Simulation summary

r²SCAN+rVV10 predicts that ReS4V (P-6m2, hexagonal) has a calculated bandgap energy of 0.00 eV.

r²SCAN+rVV10 gives CuPtSc2V2 (P4/mmm, tetragonal) a calculated bandgap energy of 0.00 eV.

As measured, unstrained AlSb (F-43m) has a band gap of 1.62 eV (300 K). GGA-PBE gives wurtzite aluminum antimonide (+2.4% biaxial strain in the (11-20) plane) a calculated bandgap energy of 0.78 eV.

HSE gives a sheet of WSTe a calculated bandgap energy of 0.40 eV.

HSE06@PBE gives InGa3Al2N6 (P-4m2) (-1.5% biaxial strain in the (110) plane) a calculated bandgap energy of 2.54 eV.

GW (G0W0 from PBE) gives TiGeO4 (Cmmm) a calculated bandgap energy of 2.67 eV.

HSE06@PBE predicts that Li3NbS4 (P-43m) (+1.5% biaxial strain in the (001) plane) has a calculated bandgap energy of 4.07 eV.

As measured, unstrained InN (wurtzite, P63mc) has a band gap of 0.69 eV (0 K). mBJ predicts that indium nitride (+1.5% biaxial strain in the (10-10) plane) has a calculated bandgap energy of 0.70 eV.

PW91 predicts that Pt$_{2}$Hf$_{3}$Si$_{3}$ (Cmcm) has a calculated bandgap energy of 0.00 eV.

Experimentally, unstrained Nb6C5 (phase not stated) has a band gap of 0 eV (a metal, no gap). GGA-PBEsol predicts that monoclinic Nb$_{6}$C$_{5}$ (-2.4% biaxial strain in the (001) plane) has a calculated bandgap energy of 0.00 eV.

HSE06+D4 gives Al$_{3}$PAs$_{2}$ (Imm2) a calculated bandgap energy of 2.10 eV.

GW (G0W0 from PBE) gives strontium hydride fluoride (F$\bar{4}$3m) a calculated bandgap energy of 7.41 eV.